Simulation summary

## wurtzite AlN, (Y_Al–Vac_Al) defect complex, net magnetization 1 μB (q = -2), 0 μB (q = -3), metastable geometry for q = -3
HSE06 results
ΔQ (-2/-3): 2.13 amu^½ Å
max. atomic displacement, -2/-3: 0.31 Å

## diamond cubic Si (Fd-3m, No. 227), Y_Si, total magnetic moment 1 μB for q = 0 and 0 μB for q = -1
HISS results
ΔQ (0/-1): 2.35 amu^½ Å
max. atomic displacement, 0/-1: 0.25 Å

## wurtzite GaN, F_N, total magnetic moment 0 μB for q = +2 and 1 μB for q = +1
HISS results
remark: one charge is never the lowest (negative U)
ΔQ (+2/+1): 3.39 amu^½ Å
max. atomic displacement, +2/+1: 0.67 Å

## m-HfO2, (F_O–Vac_O) defect complex, 4-fold Hf-coordinated O site (mean distance 2.20 Å) and 3-fold Hf-coordinated O site (mean distance 2.08 Å), total magnetic moment 1 μB for q = 0 and 0 μB for q = -1
HSE06 results
ΔQ (0/-1): 2.10 amu^½ Å
max. atomic displacement, 0/-1: 0.09 Å